The point defect Au_Ba in tetragonal perovskite BaTiO3 was studied in DD-RSH-CAM (remark: the perfect host is probably unstable at 0 K; this charge state isn't settled), where its shortest Au–O separation, defect charge +3 equals 1.98 Å and its off-center displacement of Au (charge state +3) equals 1.46 Å.